DFT results

| Crystal | Case | Method | Remark | Result |
|---|---|---|---|---|
| BMe3 adsorbed on bare NiSi(010), in the setting Pnma, whose b is the shortest axis | intact molecule, surface coverage 0.89 nm^-2 | r²SCAN+rVV10 | the thin slab distorts; the surface is metastable, as it has a lower form | shortest bond length between an B atom of the adsorbate and an Ni atom of the surface 2.25 Å; shortest bond length between an C atom of the adsorbate and an Ni atom of the surface 2.22 Å; shortest bond length between an B atom of the adsorbate and an Si atom of the surface 2.17 Å; shortest bond length between an C atom of the adsorbate and an Si atom of the surface 2.16 Å; shortest bond length between an H atom of the adsorbate and an Ni atom of the surface 1.80 Å; largest change in B–C bond distance upon adsorption 0.185 Å |
| BO adsorbed on the (111) facet of NiSi2 with Si as the terminating layer | - | rev-vdW-DF2 | - | closest B(ads)–Ni(surf) contact 2.03 Å; closest B(ads)–Si(surf) contact 2.17 Å; closest O(ads)–Si(surf) contact 1.74 Å; d_B–O of the adsorbed species 1.39 Å |
| BH3 adsorbed on the Ni (111) facet | - | rev-vdW-DF2 | - | closest B(ads)–Ni(surf) contact 2.01 Å; closest H(ads)–Ni(surf) contact 1.74 Å; d_B–H of the adsorbed species 1.28 Å |
| BF3 adsorbed on bare NiAl(110) | coverage 1.08 per nm², intact | r²SCAN+rVV10 | - | shortest bond length between an B atom of the adsorbate and an Ni atom of the surface 2.07 Å; shortest bond length between an F atom of the adsorbate and an Al atom of the surface 1.90 Å; largest change in B–F bond distance upon adsorption 0.200 Å |